DFT results

Within rev-vdW-DF2, the surface reaction H₂O_ads → OH_ads + H_ads on Ir(111) with 7.8 × 10¹⁴ cm⁻² of preadsorbed Cl (1.03 nm² cell) (remark: the layer rearranges into a higher form than its reference, and a lower one may exist; the search may have missed a lower arrangement of the layer) is found to have a dTS(O-H), breaking bond of 1.64 Å, a magnitude of the imaginary frequency at the transition state in the rigid-slab approximation of 171 cm⁻¹, a Bader charge on the adsorbate in the transition state (net) of -0.20 e and a zero-point vibrational energy correction to the forward reaction barrier of -0.16 eV.

Within rev-vdW-DF2, the elementary step H₂O* → OH* + H* on the Si-terminated (111) surface of NiSi₂ at a preadsorbed Si coverage of 15.6 nm⁻² (1.15 nm² cell) (remark: the surface itself rearranges) is found to have a dTS(O-H), breaking bond of 1.24 Å, a magnitude of the imaginary frequency at the transition state in the rigid-slab approximation of 1128 cm⁻¹, a Bader charge on the adsorbate in the transition state (net) of -0.43 e and a zero-point vibrational energy correction to the forward reaction barrier of -0.12 eV.